an O vacancy in amorphous InGaZnO4 of low density (5.24 g/cm³) (168-atom sample no. 3, Fermi level at the conduction band minimum, against ½O2) was studied in r2SCAN (remark: a learned potential made the glass; not checked against measurements; corrected for the glass's own relaxation), where its E$_{f}$ + E$_{m}$ (lowest formation energy, long-range migration barrier), q = +2 equals 3.47 eV.